hexagonal Zr₃₅La (space group P-6m2, no. 187) / r2SCAN / incompressibility 91 GPa